rev-vdW-DF2 predicts that SiI2N(C(CH3)(NCH(CH3)2))(CH(CH3)2) adsorbed on Co/Si-terminated CoSi2(110) has a shortest bond from adsorbate N to surface Si of 1.95 Å, a shortest bond from adsorbate Si to surface Co of 2.17 Å, a shortest bond from adsorbate Si to surface Si of 2.85 Å, a shortest bond from adsorbate I to surface Co of 2.63 Å, a longest C-C bond length within the adsorbate of 1.53 Å and a longest C-N bond length within the adsorbate of 1.50 Å.